Calculated properties

DFT (r2SCAN) predicts that annealed H adlayer on CsCl-type NiAl(110), randomly deposited, areal density 7.5 atoms/nm² (configurational average (2 samples), supercell area A = 93 Å²) (remark: the samples are probably one ordered structure) has a d_Ni-H (mean, added atom–substrate bonds) of 1.71 Å.